Relaxed structures from a DFT study of interstitial O near the interface of amorphous HfO2 on amorphous InGa3Zn2O8

They can include metastable forms and reference structures, such as a clean host or a free molecule. Learned potentials proposed many of the starting structures, and made any amorphous part.

A periodic cell (Ga30Hf40In10O161Zn20, charge +1, net moment 1 μB), relaxed in r2SCAN:
261
Lattice="11 0 0 0 11 0 0 0 25.96" pbc="T T T"
O 6.17 8.541 0.051
Ga 0.868 4.876 0.232
O 0.5 1.277 0.362
Ga 1.797 9.327 0.516
O 4.183 0.025 0.609
O 0.73 7.859 0.621
Zn 4.657 1.933 0.824
O 4.268 5.849 0.75
O 3.456 8.496 0.921
O 10.263 5.783 0.979
In 9.609 2.473 1.054
O 7.822 9.876 1.414
O 6.354 5.448 1.612
O 7.488 6.389 1.706
Zn 7.222 0.848 1.774
O 1.81 5.482 1.776
Zn 6.895 8.243 1.866
In 9.847 9.92 1.901
O 0.996 10.33 1.925
Ga 4.375 9.788 2.05
Ga 1.328 1.291 2.097
O 3.051 2.041 2.064
O 5.906 2.258 2.318
Ga 0.436 6.896 2.284
O 0.431 2.987 2.36
O 9.629 7.806 2.42
O 8.619 3.768 2.467
O 9.223 0.973 2.619
Zn 2.612 3.82 2.613
Ga 9.051 5.582 2.571
In 3.42 6.722 2.637
O 5.828 10.794 2.865
Zn 5.88 4.042 2.971
O 5.131 8.038 2.957
O 1.712 7.941 3.129
O 3.326 10.331 3.448
Zn 4.303 1.173 3.485
O 4.148 4.778 3.47
O 10.693 5.702 3.612
Ga 1.557 9.73 3.777
Ga 0.207 3.983 3.9
O 1.17 0.814 4.069
Zn 8.199 2.722 4.05
O 10.361 9.732 4.086
O 8.249 6.128 4.259
Ga 6.831 10.635 4.357
In 9.255 7.958 4.519
O 7.26 8.873 4.598
In 10.133 0.734 4.684
O 1.867 3.835 4.667
Ga 5.63 7.944 4.724
O 6.673 3.682 4.831
O 3.124 6.601 4.936
O 10.059 3.013 5.037
O 8.025 0.897 5.102
O 3.913 2.096 5.104
Ga 3.356 4.809 5.232
Ga 7.295 5.264 5.519
O 5.877 6.411 5.649
O 1.655 9.28 5.612
O 5.734 0.108 5.753
In 2.092 1.524 5.863
Zn 5.267 2.93 6.114
Ga 2.679 7.88 6.101
O 4.536 8.57 6.247
O 9.787 7.954 6.509
O 10.929 0.414 6.651
Zn 0.082 9.386 6.747
Ga 10.521 3.472 6.821
Ga 7.16 0.652 6.917
O 4.171 4.448 6.861
Ga 4.641 10.281 6.975
O 1.207 2.822 7.232
O 8.002 5.157 7.218
O 10.613 5.245 7.203
O 3.049 0.112 7.314
Zn 5.643 7.147 7.385
O 6.428 2.249 7.486
Ga 9.183 6.608 7.615
O 9.326 2.457 7.772
O 2.032 7.431 7.753
O 8.471 10.671 7.794
Ga 9.96 0.728 8.24
O 7.418 7.59 8.193
O 5.994 10.492 8.233
Zn 0.948 5.879 8.339
In 7.752 3.561 8.659
O 0.456 9.801 8.691
Ga 4.216 4.633 8.787
Ga 7.527 9.351 8.836
Ga 2.239 10.379 8.825
O 4.563 6.636 8.877
Zn 1.763 2.637 8.998
Zn 5.444 1.587 9.129
O 3.792 2.833 9.152
O 10.233 6.877 9.239
Ga 2.887 7.404 9.444
O 3.557 9.21 9.439
O 6.046 4.595 9.513
O 2.408 5.445 9.606
O 1.956 0.779 9.942
Ga 10.773 8.686 10.035
O 9.906 0.967 10.097
O 7.161 2.025 10.067
O 8.975 9.275 10.145
In 6.343 6.613 10.156
O 6.414 8.874 10.391
O 8.861 4.157 10.473
O 1.424 7.86 10.613
O 4.823 0.637 10.661
O 1.141 3.132 10.737
Ga 9.558 5.868 10.709
Ga 4.83 9.835 10.734
Ga 8.282 0.91 11.022
Zn 0.517 0.426 11.143
In 3.335 1.97 11.192
O 8.132 6.854 11.174
Ga 1.864 4.781 11.419
Zn 7.236 3.466 11.549
O 3.57 4.005 11.67
O -0.001 5.319 11.684
Ga 7.943 8.798 11.68
O 5.104 6.679 11.836
O 0.118 9.592 11.862
In 10.279 3.119 12.006
O 7.648 10.66 12.208
O 4.489 9.311 12.415
O 8.342 2.082 12.503
Ga 4.74 5.065 12.519
Ga 1.168 8.032 12.507
O 0.008 1.282 12.819
O 2.132 6.317 12.83
O 2.849 0.928 12.919
O 6.241 4.121 12.967
Zn 5.707 8.009 13.215
O 1.312 3.716 13.311
O 10.6 7.398 13.388
O 7.602 8.228 13.372
Zn 10.395 10.405 13.47
Zn 3.465 10.207 13.67
O 9.726 4.179 13.799
Hf 0.26 5.511 13.865
Hf 7.42 0.799 14.096
Hf 1.586 1.939 14.095
O 2.112 8.617 14.079
O 4.308 5.25 14.361
Zn 8.937 7.459 14.54
O 5.74 2.024 14.707
Hf 3.179 6.918 14.725
O 8.941 10.678 14.729
Hf 5.741 4.017 15.04
O 4.919 7.945 14.978
O 0.546 10.799 15.054
O 8.475 2.134 15.34
O 6.127 10.612 15.277
O 1.662 5.656 15.372
O 3.05 2.455 15.487
O 3.308 10.582 15.549
O 7.327 5.069 15.576
O 10.07 5.958 15.597
O 0.415 2.201 15.746
Hf 9.129 4.094 15.797
Hf 9.954 0.856 16.11
Hf 4.606 0.999 16.117
O 7.952 7.902 16.154
Hf 1.558 9.46 16.163
Hf 6.166 8.865 16.441
O 2.692 7.672 16.61
O 10.986 8.114 16.703
O 5.412 3.947 17.029
Hf 1.831 3.01 17.14
O 10.948 4.125 17.051
Hf 0.675 6.211 17.079
O 5.469 7.181 17.548
O 10.12 10.39 17.507
O 5.942 1.201 17.626
O 8.431 4.275 17.709
Hf 9.13 8.504 17.747
Hf 6.841 5.628 17.806
O 9.511 1.833 17.892
O 3.493 1.887 17.884
O 7.489 9.706 17.917
O 2.15 10.104 17.897
O 2.176 4.842 18.019
O 4.944 9.704 17.958
Hf 3.674 8.087 18.436
O 1.042 1.813 18.551
O 8.223 6.856 18.684
Hf 5.27 2.848 18.801
Hf 10.044 3.65 18.895
O 10.735 5.774 18.901
O 1.642 7.522 18.99
Hf 6.386 10.934 19.235
Hf 10.034 0.416 19.271
Hf 2.64 0.524 19.309
O 6.071 4.779 19.435
O 10.117 8.451 19.556
O 3.837 6.484 19.691
O 6.898 2.1 19.809
Hf 1.762 5.63 19.924
O 4.601 0.942 19.997
O 3.225 9.42 20.099
O 8.33 10.807 20.147
O 0.756 10.795 20.161
O 0.701 3.92 20.332
O 8.829 4.529 20.253
O 4.167 3.459 20.419
Hf 9.443 6.506 20.442
O 9.834 2.089 20.477
Hf 0.955 8.783 20.511
O 6.123 9.753 20.98
O 2.324 1.627 21.131
Hf 4.731 5.342 21.174
Hf 7.598 3.272 21.285
O 0.389 6.798 21.262
O 8.04 7.695 21.342
Hf 0.525 2.319 21.55
O 2.64 5.609 21.749
Hf 4.334 9.044 21.849
Hf 8.094 9.641 21.846
O 10.23 9.537 21.934
Hf 4.181 2.004 21.966
O 6.616 4.902 22.019
O 5.292 7.184 22.06
O 2.234 8.45 22.17
O 6.195 2.133 22.502
O 9.137 5.707 22.456
O 4.165 10.968 22.495
O 4.202 3.972 22.874
O 8.645 2.85 22.972
Hf 7.261 6.662 22.962
Hf 1.574 6.762 23.071
O 0.402 0.954 23.243
O 0.436 3.498 23.151
O 8.639 10.809 23.538
O 7.308 8.659 23.594
Hf 10.653 10.156 23.765
Hf 9.63 4.406 23.935
O 0.189 8.162 23.897
O 3.135 1.739 24.036
O 4.229 8.934 23.981
Hf 7.096 2.114 24.373
O 3.081 6.364 24.401
O 0.299 5.783 24.538
Hf 3.861 10.873 24.528
O 5.756 5.964 24.553
O 6.033 0.283 24.66
Hf 1.213 2.19 24.689
Hf 4.097 4.483 24.726
O 8.484 6.322 24.759
O 1.851 10.268 24.909
Hf 7.511 9.986 25.206
O 8.133 3.708 25.252
Hf 4.595 7.517 25.328
O 5.451 3.046 25.353
Hf 10.15 7.345 25.411
O 2.322 3.832 25.505
O 9.623 9.396 25.545
O 10.697 3.5 25.553
Zn 7.107 5.201 25.774
O 8.119 1.131 25.949

A periodic cell (Ga30Hf40In10O161Zn20, charge +2), relaxed in r2SCAN:
261
Lattice="11 0 0 0 11 0 0 0 25.96" pbc="T T T"
O 6.295 8.388 0.036
Ga 0.873 4.833 0.19
O 0.631 1.326 0.39
Ga 1.804 9.348 0.543
O 4.249 10.981 0.646
O 4.545 5.641 0.697
Zn 4.752 1.863 0.923
O 0.439 8.124 0.884
O 3.433 8.433 0.878
O 10.302 5.828 0.98
In 9.757 2.399 1.084
O 7.707 9.979 1.336
O 1.885 5.539 1.635
Zn 7.273 0.861 1.718
O 7.3 5.488 1.695
Zn 7.076 8.225 1.829
In 9.854 9.789 1.801
O 1.078 10.38 1.94
Zn 5.495 4.383 2.013
Ga 1.437 1.292 2.136
O 6.225 2.579 2.14
Ga 4.409 9.842 2.122
O 3.184 2.055 2.16
O 6.483 6.473 2.348
Ga 0.61 6.791 2.272
O 8.959 7.742 2.309
O 0.633 3.051 2.38
O 9.335 0.824 2.458
In 3.544 6.761 2.474
O 8.982 3.688 2.582
Ga 9.065 5.585 2.575
Zn 2.582 3.853 2.695
O 5.068 8.246 2.95
O 5.775 0.089 2.974
O 1.799 7.891 3.136
O 4.185 4.87 3.388
O 3.303 10.306 3.505
Zn 7.584 2.887 3.626
O 10.718 5.812 3.573
Zn 4.104 1.11 3.704
Ga 1.516 9.68 3.747
Ga 0.174 4.037 3.914
O 10.322 9.602 3.945
O 1.145 0.783 4.069
O 8.336 5.966 4.328
In 10.073 0.776 4.505
In 9.058 7.94 4.494
Ga 6.742 10.669 4.465
O 1.892 4.194 4.619
O 7.118 8.897 4.609
Ga 5.445 7.924 4.735
O 8.015 0.988 4.93
O 3.462 6.851 4.922
O 10.218 2.956 5.043
O 6.605 3.559 5.088
Ga 3.435 5.014 5.2
O 3.705 1.999 5.295
Ga 7.242 5.186 5.533
O 1.62 9.305 5.598
O 5.963 6.473 5.683
O 5.885 0.22 5.995
In 1.91 1.253 6.006
Ga 2.75 8.004 6.137
Zn 5.083 2.922 6.195
O 4.573 8.685 6.356
O 10.8 0.309 6.544
O 9.723 7.902 6.462
Zn 0.018 9.303 6.691
Ga 7.466 1.112 6.771
Ga 10.436 3.386 6.813
O 4.111 4.544 6.87
Ga 4.734 10.377 7.124
O 1.047 2.633 7.322
O 10.525 5.132 7.31
O 7.921 5.187 7.277
O 3.028 0.022 7.391
Zn 5.654 7.175 7.407
O 6.307 2.315 7.594
O 9.072 2.298 7.567
Ga 9.117 6.605 7.622
O 2.023 7.432 7.726
O 8.303 10.744 7.781
Ga 9.93 0.605 8.205
O 7.396 7.636 8.235
Zn 0.926 5.872 8.283
In 7.699 3.61 8.68
O 0.386 9.828 8.66
O 5.756 10.424 8.651
Ga 4.206 4.66 8.809
Ga 7.454 9.409 8.849
O 4.554 6.653 8.897
Ga 2.192 10.335 8.892
Zn 1.773 2.634 9.021
Zn 5.458 1.558 9.195
O 3.789 2.841 9.159
O 10.2 6.897 9.213
Ga 2.855 7.386 9.45
O 6.016 4.615 9.613
O 2.382 5.451 9.592
O 3.461 9.178 9.572
O 1.958 0.765 9.979
O 9.912 1.01 10.032
Ga 10.725 8.682 10.009
O 7.167 2.036 10.088
O 8.954 9.329 10.114
In 6.339 6.644 10.187
O 8.866 4.156 10.443
O 6.44 8.83 10.481
O 1.345 7.831 10.598
Ga 4.89 9.901 10.614
Ga 9.564 5.867 10.683
O 4.849 0.73 10.803
O 1.176 3.133 10.769
Ga 8.316 0.922 11.011
Zn 0.487 0.431 11.135
In 3.29 2.013 11.234
O 8.159 6.861 11.202
Ga 1.86 4.814 11.415
Zn 7.218 3.479 11.547
O 3.569 4.051 11.674
O 10.986 5.309 11.682
Ga 7.979 8.808 11.675
O 5.075 6.73 11.867
O 0.075 9.596 11.852
In 10.279 3.142 12.018
O 7.716 10.668 12.212
O 4.575 9.446 12.377
O 8.338 2.104 12.49
Ga 4.742 5.096 12.531
Ga 1.133 8.042 12.491
O 10.971 1.286 12.804
O 2.113 6.323 12.819
O 2.813 0.929 12.938
O 6.256 4.17 12.968
Zn 5.696 8.087 13.169
O 1.289 3.709 13.332
O 10.587 7.4 13.398
O 7.596 8.241 13.375
Zn 10.366 10.412 13.463
Zn 3.456 10.221 13.636
O 9.71 4.192 13.809
Hf 0.255 5.511 13.871
O 2.122 8.633 14.035
Hf 7.407 0.81 14.086
Hf 1.542 1.923 14.112
O 4.308 5.259 14.375
Zn 8.943 7.454 14.549
O 5.718 2.037 14.686
Hf 3.177 6.93 14.708
O 8.919 10.674 14.73
O 4.922 7.969 14.937
Hf 5.755 4.029 15.034
O 0.544 10.823 15.04
O 8.45 2.136 15.331
O 6.118 10.622 15.258
O 1.664 5.674 15.366
O 3.009 2.433 15.496
O 3.307 10.571 15.53
O 7.343 5.071 15.593
O 10.075 5.954 15.61
O 0.366 2.222 15.753
Hf 9.143 4.082 15.811
Hf 9.93 0.854 16.102
Hf 4.592 1.005 16.098
O 7.954 7.898 16.146
Hf 1.559 9.475 16.155
Hf 6.166 8.872 16.419
O 2.7 7.689 16.591
O 10.991 8.117 16.692
O 5.408 3.945 17.015
Hf 1.819 3.002 17.148
O 10.958 4.136 17.063
Hf 0.687 6.217 17.08
O 5.471 7.182 17.52
O 10.133 10.39 17.493
O 5.934 1.204 17.601
O 8.44 4.277 17.723
Hf 9.138 8.505 17.736
Hf 6.852 5.631 17.791
O 9.509 1.842 17.876
O 3.486 1.884 17.887
O 4.949 9.702 17.935
O 7.496 9.714 17.885
O 2.145 10.108 17.892
O 2.186 4.833 18.014
Hf 3.685 8.076 18.423
O 1.029 1.795 18.562
O 8.237 6.857 18.674
Hf 5.271 2.847 18.785
Hf 10.053 3.655 18.9
O 10.753 5.773 18.91
O 1.655 7.513 18.979
Hf 10.069 0.429 19.244
Hf 6.4 10.94 19.205
Hf 2.661 0.512 19.312
O 6.073 4.772 19.411
O 10.138 8.445 19.542
O 3.841 6.461 19.669
O 6.909 2.092 19.784
Hf 1.782 5.622 19.92
O 4.617 0.932 19.989
O 3.244 9.412 20.089
O 8.36 10.806 20.11
O 0.766 10.793 20.18
O 0.723 3.908 20.332
O 8.854 4.539 20.274
O 4.174 3.444 20.411
Hf 9.467 6.514 20.435
O 9.838 2.092 20.462
Hf 0.974 8.776 20.506
O 6.136 9.752 20.93
O 2.35 1.609 21.133
Hf 4.749 5.318 21.159
Hf 7.619 3.245 21.266
O 0.409 6.798 21.273
O 8.05 7.696 21.308
Hf 0.544 2.294 21.526
O 2.667 5.602 21.748
Hf 4.366 9.038 21.84
Hf 8.098 9.639 21.791
O 10.259 9.467 21.939
Hf 4.205 2.001 21.968
O 6.645 4.893 21.974
O 5.305 7.18 21.994
O 2.273 8.444 22.165
O 6.224 2.128 22.494
O 9.139 5.731 22.491
O 4.207 10.95 22.51
O 8.693 2.807 22.937
O 4.241 3.959 22.875
Hf 7.232 6.676 22.918
O 0.466 3.472 23.132
Hf 1.618 6.765 23.071
O 0.415 0.927 23.23
O 7.198 8.705 23.497
O 8.649 10.777 23.484
Hf 10.656 10.142 23.739
Hf 9.658 4.363 23.869
O 3.164 1.711 24.022
O 0.312 8.193 23.994
O 4.295 8.903 24.01
Hf 7.102 2.179 24.379
O 5.774 5.972 24.426
O 3.091 6.352 24.423
O 0.301 5.786 24.532
Hf 3.901 10.848 24.531
O 6.048 0.306 24.684
Hf 1.261 2.161 24.66
Hf 4.111 4.459 24.758
O 8.445 6.564 24.767
O 1.902 10.279 24.938
O 8.039 3.89 25.079
Hf 7.493 9.963 25.11
Hf 4.614 7.45 25.344
O 5.428 3.003 25.39
Hf 10.167 7.338 25.41
O 10.668 3.487 25.531
O 2.319 3.804 25.466
O 9.572 9.412 25.504
Zn 7.128 5.435 25.718
O 8.184 1.237 25.897

A periodic cell (Ga30Hf40In10O161Zn20, charge +2), relaxed in r2SCAN:
261
Lattice="11 0 0 0 11 0 0 0 25.96" pbc="T T T"
O 6.201 8.52 0.047
Ga 0.875 4.866 0.235
O 0.53 1.28 0.363
Ga 1.814 9.32 0.513
O 4.251 0.019 0.619
O 4.251 5.851 0.645
O 0.749 7.849 0.616
Zn 4.7 1.928 0.821
O 3.479 8.507 0.909
In 9.63 2.453 1.036
O 10.28 5.774 0.978
O 7.814 9.879 1.427
O 6.428 5.443 1.625
O 7.54 6.381 1.72
Zn 7.256 0.823 1.812
O 1.804 5.46 1.788
Zn 6.916 8.231 1.871
In 9.861 9.9 1.885
O 1.017 10.321 1.925
Ga 1.356 1.281 2.093
O 3.089 2.028 2.066
Ga 4.413 9.78 2.056
O 5.965 2.273 2.292
Ga 0.457 6.889 2.29
O 0.487 2.987 2.377
O 8.666 3.757 2.447
O 9.646 7.789 2.414
In 3.457 6.709 2.514
O 9.29 0.946 2.572
Zn 2.625 3.808 2.606
Ga 9.096 5.564 2.576
O 5.152 8.04 2.93
Zn 5.885 4.045 2.966
O 5.837 10.83 2.963
O 1.752 7.919 3.108
O 3.347 10.303 3.446
Zn 4.298 1.149 3.474
O 4.156 4.787 3.452
O 10.725 5.692 3.626
Ga 1.584 9.699 3.761
Ga 0.26 3.98 3.923
Zn 8.212 2.766 4.02
O 1.211 0.806 4.069
O 10.365 9.708 4.075
O 8.271 6.092 4.263
In 9.229 7.951 4.508
Ga 6.821 10.628 4.467
In 10.173 0.728 4.619
O 7.24 8.854 4.588
O 1.915 3.838 4.718
Ga 5.578 7.942 4.721
O 6.665 3.675 4.844
O 3.223 6.683 4.922
O 8.068 0.967 5.018
O 10.079 3 5.015
O 3.971 1.974 5.141
Ga 3.376 4.891 5.221
Ga 7.278 5.268 5.518
O 1.657 9.279 5.6
O 5.875 6.422 5.655
In 2.118 1.512 5.866
O 5.961 0.099 6.008
Zn 5.228 2.955 6.128
Ga 2.718 7.92 6.115
O 4.562 8.63 6.274
O 9.785 7.892 6.495
O 10.833 0.333 6.614
Zn 0.066 9.335 6.695
Ga 7.463 0.991 6.849
Ga 10.437 3.371 6.827
O 4.136 4.46 6.863
Ga 4.714 10.325 7.084
O 7.942 5.162 7.237
O 3.057 0.097 7.319
O 1.1 2.687 7.26
O 10.531 5.121 7.303
Zn 5.628 7.159 7.393
O 6.365 2.306 7.539
O 9.119 2.289 7.616
Ga 9.135 6.597 7.63
O 2.006 7.416 7.733
O 8.346 10.696 7.841
O 7.39 7.602 8.209
Ga 9.969 0.579 8.258
Zn 0.92 5.858 8.303
O 5.761 10.386 8.605
In 7.721 3.587 8.685
O 0.392 9.83 8.675
Ga 4.201 4.636 8.802
Ga 2.201 10.378 8.808
O 4.545 6.638 8.885
Ga 7.449 9.366 8.864
Zn 1.759 2.622 8.999
O 3.784 2.824 9.148
Zn 5.446 1.549 9.162
O 10.204 6.875 9.226
Ga 2.846 7.389 9.44
O 3.453 9.191 9.494
O 6.022 4.599 9.573
O 2.385 5.438 9.591
O 1.951 0.77 9.942
Ga 10.741 8.678 10.023
O 9.915 0.992 10.076
O 7.162 2.015 10.073
O 8.957 9.286 10.13
In 6.326 6.617 10.183
O 8.86 4.145 10.451
O 6.429 8.812 10.474
O 1.357 7.822 10.604
Ga 4.868 9.883 10.589
O 1.158 3.125 10.747
Ga 9.557 5.857 10.697
O 4.843 0.705 10.773
Ga 8.3 0.907 11.02
Zn 0.518 0.422 11.149
In 3.297 1.995 11.21
O 8.139 6.838 11.199
Ga 1.854 4.794 11.41
Zn 7.206 3.456 11.549
O 3.563 4.032 11.666
O 10.985 5.299 11.682
Ga 7.969 8.787 11.684
O 5.065 6.705 11.857
O 0.092 9.594 11.86
In 10.274 3.124 12.015
O 7.71 10.647 12.221
O 4.523 9.399 12.341
O 8.324 2.089 12.498
Ga 4.726 5.079 12.536
Ga 1.139 8.035 12.496
O 10.974 1.282 12.811
O 2.112 6.316 12.823
O 2.801 0.919 12.916
O 6.24 4.15 12.968
Zn 5.672 8.074 13.158
O 1.29 3.704 13.322
O 10.579 7.393 13.386
O 7.577 8.208 13.376
Zn 10.365 10.412 13.466
Zn 3.459 10.217 13.621
O 9.709 4.183 13.806
Hf 0.252 5.506 13.866
O 2.116 8.628 14.043
Hf 7.411 0.809 14.097
Hf 1.549 1.921 14.11
O 4.3 5.253 14.377
Zn 8.935 7.447 14.551
O 5.723 2.034 14.703
Hf 3.171 6.927 14.712
O 8.923 10.677 14.741
O 4.915 7.968 14.936
Hf 5.746 4.027 15.042
O 0.539 10.824 15.045
O 8.454 2.137 15.342
O 6.117 10.62 15.264
O 1.654 5.67 15.367
O 3.019 2.438 15.49
O 3.309 10.577 15.512
O 7.333 5.075 15.586
O 10.063 5.964 15.6
O 0.375 2.221 15.753
Hf 9.133 4.09 15.806
Hf 9.933 0.86 16.116
Hf 4.591 1.005 16.109
O 7.947 7.912 16.147
Hf 1.562 9.479 16.147
Hf 6.158 8.874 16.424
O 2.69 7.689 16.591
O 10.982 8.133 16.687
O 5.408 3.951 17.027
Hf 1.818 3.019 17.141
O 10.946 4.142 17.054
Hf 0.674 6.233 17.074
O 5.455 7.183 17.518
O 10.111 10.402 17.514
O 5.927 1.202 17.62
O 8.428 4.286 17.718
Hf 9.127 8.519 17.741
Hf 6.834 5.633 17.801
O 9.499 1.847 17.894
O 3.483 1.901 17.887
O 4.939 9.704 17.944
O 7.479 9.713 17.905
O 2.149 10.132 17.876
O 2.175 4.852 18.012
Hf 3.668 8.094 18.427
O 1.027 1.831 18.558
O 8.214 6.87 18.678
Hf 5.263 2.852 18.801
Hf 10.047 3.658 18.897
O 10.732 5.785 18.892
O 1.64 7.528 18.97
Hf 6.383 10.94 19.235
Hf 10.032 0.431 19.274
Hf 2.64 0.535 19.312
O 6.059 4.789 19.427
O 10.119 8.456 19.544
O 3.836 6.493 19.689
O 6.898 2.101 19.802
Hf 1.761 5.634 19.91
O 4.6 0.941 19.993
O 3.217 9.426 20.087
O 8.33 10.81 20.141
O 0.756 10.807 20.157
O 0.693 3.932 20.331
O 8.82 4.544 20.25
O 4.174 3.458 20.428
Hf 9.448 6.523 20.427
O 9.821 2.104 20.485
Hf 0.959 8.793 20.504
O 6.125 9.756 20.977
O 2.327 1.642 21.129
Hf 4.737 5.341 21.181
O 0.397 6.804 21.244
Hf 7.608 3.258 21.287
O 8.048 7.701 21.337
Hf 0.526 2.324 21.551
O 2.649 5.606 21.733
Hf 8.098 9.644 21.845
Hf 4.334 9.048 21.851
O 10.239 9.536 21.926
Hf 4.18 2.018 21.985
O 6.628 4.896 22.009
O 5.305 7.188 22.047
O 2.234 8.454 22.16
O 9.149 5.699 22.436
O 6.199 2.14 22.499
O 4.166 10.973 22.492
O 4.207 4 22.887
O 8.649 2.855 22.981
Hf 7.256 6.661 22.954
O 0.45 3.498 23.149
Hf 1.572 6.766 23.062
O 0.41 0.951 23.236
O 8.655 10.801 23.537
O 7.327 8.654 23.593
Hf 10.657 10.155 23.758
Hf 9.639 4.403 23.947
O 0.191 8.161 23.897
O 3.153 1.737 24.034
O 4.245 8.937 23.973
O 3.101 6.382 24.329
Hf 7.1 2.116 24.38
O 0.31 5.781 24.538
O 5.8 5.974 24.521
Hf 3.885 10.864 24.529
O 6.048 0.281 24.639
Hf 1.234 2.182 24.68
O 8.513 6.29 24.736
Hf 4.095 4.512 24.776
O 1.872 10.275 24.915
Hf 7.518 9.987 25.209
O 5.463 3.054 25.348
O 8.15 3.701 25.27
Hf 4.615 7.497 25.328
Hf 10.163 7.341 25.416
O 10.71 3.49 25.546
O 2.324 3.826 25.507
O 9.631 9.391 25.556
Zn 7.102 5.187 25.765
O 8.121 1.119 25.945
